LAK on r²SCAN geometries run on low-density amorphous InGaZnO₄ (5.53 g/cm³), Ga atom (bonded to 4 O; 3.05 Å from the defect) at interstitial H (charge +1; as a hydroxyl; nearest metals Ga at 2.4 Å, Ga at 2.6 Å, Zn at 2.6 Å, Zn at 2.9 Å and Ga at 3.0 Å) (remark: such values missed their lab check; a learned potential made the glass) finished: ⁷¹Ga quadrupole coupling C_Q (eQV_zz/h) = 11.3 MHz
RPBE//r²SCAN+rVV10 run on α-cristobalite SiO2(101) with 4.9 Si-CH3 per nm², etch step (*O)3Si(CH3) + HCl(g) → (*O)3SiCl + CH4(g) (HCl replacing CH3), 1.63 nm² cell (remark: not checked against measurements) finished: adsorption energy ΔE_ads of the unreacted species (more negative = more strongly bound) = 0.03 eV, reaction energy from separated reactants to separated products = -1.06 eV, ΔE (separated reactants → adsorbed products) = -0.99 eV, E_des of the gaseous product = -0.07 eV